xenotime-type ScAsO4: theory against experiment

Lattice constant a
- calculated, DFT-PBEsol: 6.739 Å
- calculated, hybrid DFT (HSE06): 6.742 Å
- calculated, DFT-PBE: 6.825 Å
- calculated, DFT (r2SCAN): 6.744 Å
- measured: 6.72 Å (zircon type)
- measured: 6.71 Å (zircon)

Lattice constant c
- calculated, DFT (r2SCAN): 6.144 Å
- calculated, hybrid DFT (HSE06): 6.128 Å
- calculated, DFT-PBE: 6.188 Å
- calculated, DFT-PBEsol: 6.132 Å
- measured: 6.112 Å (zircon type)
- measured: 6.113 Å (zircon)